We ran r2SCAN ΔSCF on r2SCAN+rVV10 geometries on a C atom (in C2H4; bonded to 2 H and C, and to O of the surface) of reacted C2H4 (inserted into a surface Si-O bond) on dried amorphous SiO2, with strained, exposed Si and 1.4 free OH per nm² (coverage 0.69 per nm²) (remark: its lab check passed, but had no case like this; one small patch, and a learned potential made the glass; the surface is metastable, as it has a lower form; other products may be lower) and found that its core-level C 1s binding energy (from the vacuum level of the adsorbate-free surface, calibrated to one measured line) is 292.40 eV.

We ran PBEsol ΔSCF on r2SCAN+rVV10 geometries on a C atom (in a molecule with no bond to the surface; bonded to 3 H and O) of intact adsorbed MeOH on hydroxylated α-Al₂O₃(0001) surface with 15.3 bridging OH groups per nm² (surface coverage 0.73 nm⁻²) and found that its core-level C 1s binding energy (from the vacuum level of the adsorbate-free surface, calibrated to one measured line) is 290.99 eV.

When a C atom (in C9H24HfN3; bonded to 3 H and C; one of 3 alike) of the adsorbed product of the step O-H* + Hf(NEtMe)4 → O-Hf(NEtMe)3* + HNEtMe on hydroxylated monoclinic HfO2(001), with 7.6 bridging OH per nm² (coverage 0.95 per nm²) is calculated with PBEsol ΔSCF on r2SCAN+rVV10 geometries (remark: its lab check passed, but had no case like this; the product may have lower forms), the core-level C 1s binding energy (from the vacuum level of the adsorbate-free surface, calibrated to one measured line) is 289.68 eV.

When a C atom (bonded to 3 H and N; one of 8 alike) of intact adsorbed Hf(NMe2)4 on clean Ru(0001) (surface coverage 0.99 nm⁻²) is calculated with RPBE ΔSCF on r2SCAN+rVV10 geometries (remark: its lab check passed, but had no case like this), the core-level C 1s binding energy (from the Fermi level, calibrated to one measured line) is 285.44 eV.

We ran RPBE ΔSCF on r2SCAN+rVV10 geometries on a C atom (in CH3; bonded to 3 H, and to 3 Mo of the surface) of the adsorbed product of the step Pt(MeCp)Me3 → Pt(MeCp)Me2* + Me* on clean Mo(110) (surface coverage 0.89 nm⁻²) (remark: its lab check passed, but had no case like this; the product may have lower forms) and found that its core-level C 1s binding energy (from the Fermi level, calibrated to one measured line) is 284.16 eV.